DFT results

the gas-phase dissociative ionization e⁻ + ZnMe2(PH3) → ZnMe(PH3)⁺ + CH3 + 2 e⁻ was studied in PBE0-D3(BJ)//ωB97X-D3(BJ) (remark: not checked against measurements), where its thermodynamic threshold (T = 0 K) equals 8.33 eV.

the gas-phase ion-pair formation e⁻ + HCOOMe → CH3OCO⁺ + H⁻ + e⁻ (parent molecule: methyl formate) was studied in CCSD(T)//ωB97X-D3(BJ) (remark: not checked against measurements), where its thermodynamic threshold (T = 0 K) equals 10.86 eV.

the gas-phase dissociative electron attachment e⁻ + HfCl(OEt) → HfCl⁻ + OEt was studied in B2GP-PLYP-D3(BJ)//ωB97X-D3(BJ) (remark: not checked against measurements; the spin-orbit correction may lower a closed shell slightly too much; a structure keeps a stray imaginary mode), where its thermodynamic threshold (T = 0 K) equals 5.16 eV.

the gas-phase dissociative electron attachment e⁻ + TeCl(SMe) → TeCl + SMe⁻ was studied in r²SCAN-D4//ωB97X-D3(BJ) (remark: not checked against measurements), where its thermodynamic threshold (T = 0 K) equals 0.51 eV.